DFT results

Formula & Symmetry & System & Functional & Remark & Result \\
\hline
Al$_{16}$Co$_{15}$Ti & Fm-3m & - & r2SCAN+rVV10 & doubtful & density of states within about 0.4 eV of the Fermi energy 0.391 states/eV per atom; spin polarisation near the Fermi level 45.02 %; maximum local spin moment 0.784 Bohr magnetons \\
S$_4$SbSc$_6$ & P2$_1$/m & Bi atom occupying a Sb lattice site (Bi$_{\mathrm{Sb}}$), 1 in 4 & PBEsol & - & density of states within about 0.4 eV of the Fermi energy 0.594 states/eV per atom \\
edgarite (FeNb$_3$S$_6$) & - & Cr atom occupying a Fe lattice site (Cr$_{\mathrm{Fe}}$), 1 in 4 & r²SCAN & doubtful: the run may have ended in a false, metastable or unconverged electronic or spin state & density of states within about 0.4 eV of the Fermi energy 0.258 states/eV per atom; spin polarisation near the Fermi level 54.83 %; net spin magnetisation per cell 6.235 Bohr magnetons; maximum local spin moment 2.917 Bohr magnetons \\
Cu$_3$La$_3$Pd & Imm2 & neutral Cu-on-La antisite defect (Cu$_{\mathrm{La}}$) (12-fold site), 35-atom cell & HSE06 & - & density of states within about 0.4 eV of the Fermi energy 0.627 states/eV per atom \\
Bi$_4$Ca$_2$MgZn & I-4m2 & neutral interstitial O atom (O$_{\mathrm{i}}$), 32-atom cell & WC & - & density of states within about 0.4 eV of the Fermi energy 0.222 states/eV per atom \\
TiNi2Al5 & I4/mmm & neutral C interstitial, 32-atom cell & HSE06 & - & density of states within about 0.4 eV of the Fermi energy 0.223 states/eV per atom \\
FeGaRhZr & F-43m & - & mBEEF & - & density of states within about 0.4 eV of the Fermi energy 0.170 states/eV per atom \\
Al$_4$As$_3$Ga$_2$N$_3$ & P3m1 & neutral Ga vacancy defect (Vac$_{\mathrm{Ga}}$) (4-fold site), 36-atom cell & SCAN & - & density of states within about 0.4 eV of the Fermi energy 0.119 states/eV per atom \\
Cu$_3$O$_2$Se$_2$Sr$_2$ & I4/mmm & - & PBEsol & doubtful: a missing or small moment may come from starting with too little spin, or none & density of states within about 0.4 eV of the Fermi energy 0.266 states/eV per atom \\
AsSc$_4$Se$_3$ & Cmmm & - & r²SCAN & - & density of states within about 0.4 eV of the Fermi energy 0.517 states/eV per atom \\
As$_3$SbTe$_4$Y$_8$ & R-3m & - & LDA & - & density of states within about 0.4 eV of the Fermi energy 0.379 states/eV per atom \\
AlCo$_2$Si$_2$ & P-3m1 & Zr atom occupying an Al lattice site (Zr$_{\mathrm{Al}}$), 1 in 9 & HSE12s & - & density of states within about 0.4 eV of the Fermi energy 0.218 states/eV per atom \\
ScSe$_2$Y & P-3m1 & neutral Se vacancy defect (Vac$_{\mathrm{Se}}$), 36-atom cell & r²SCAN & - & density of states within about 0.4 eV of the Fermi energy 0.638 states/eV per atom \\
InLa$_{12}$Sn$_3$ & P4/mmm & neutral Sn vacancy defect (Vac$_{\mathrm{Sn}}$) (site 2 of 2), 32-atom cell & r²SCAN & - & density of states within about 0.4 eV of the Fermi energy 1.267 states/eV per atom \\
AuIn$_8$Y$_2$ & P4/mmm & neutral Y self-interstitial (Y$_{\mathrm{i}}$), 33-atom cell & PBEsol & - & density of states within about 0.4 eV of the Fermi energy 0.423 states/eV per atom \\
Fe$_2$Si$_3$ & P-3m1 & Al atom occupying a Fe lattice site (Al$_{\mathrm{Fe}}$), 1 in 18 & HSE06 & - & density of states within about 0.4 eV of the Fermi energy 0.362 states/eV per atom \\
AlMg$_2$Rh$_2$ & P4/mbm & - & HSE06 & - & density of states within about 0.4 eV of the Fermi energy 0.201 states/eV per atom \\
Ba$_2$Bi$_3$Pd$_4$Sr & C222 & Cd atom occupying a Bi lattice site (Cd$_{\mathrm{Bi}}$) (5-fold site), 1 in 9 & HSE06 & - & density of states within about 0.4 eV of the Fermi energy 0.315 states/eV per atom \\
Y4GeBiTe2 & P2/m & - & PBEsol & - & density of states within about 0.4 eV of the Fermi energy 0.290 states/eV per atom; Hill-averaged shear modulus G$_H$ 38.72 GPa; Young's modulus (Voigt–Reuss–Hill average) 96.80 GPa; highest Γ-point phonon frequency of the simulation cell 187.2 cm-1; Poisson's ratio (Hill) 0.250; speed of sound (longitudinal, polycrystalline) 4.188 km/s \\
Al$_{10}$As$_3$P$_5$Sb$_2$ & Pm & - & r2SCAN-L & - & density of states within about 0.4 eV of the Fermi energy 0.263 states/eV per atom \\
Al$_2$GaLa$_5$ & I4/mcm & - & HSE06 & - & density of states within about 0.4 eV of the Fermi energy 0.798 states/eV per atom \\
Ca2GaAl2 & C2/m & neutral Ca vacancy (15-fold site), 30-atom cell & PBEsol+D3 & - & density of states within about 0.4 eV of the Fermi energy 0.513 states/eV per atom \\
A15 GeV$_3$ & Pm-3n & Na atom occupying a Ge lattice site (Na$_{\mathrm{Ge}}$), 1 in 8 & optPBE-vdW & - & density of states within about 0.4 eV of the Fermi energy 1.262 states/eV per atom \\
Ba2Ta15O32 & R-3 & - & HSE06 & - & density of states within about 0.4 eV of the Fermi energy 0.122 states/eV per atom \\